[DFT-r2SCAN] PrCo2Ge2 (#139), no spin: density = 8.10 g/cm³, states at Fermi level = 0.53 per eV per atom